- SrO (space group P63/mmc), on the lattice of BaO: DFT-HSE06 calculated bandgap energy 3.4 eV [experiment: unstrained SrO (Fm-3m): band gap = 6.0 eV]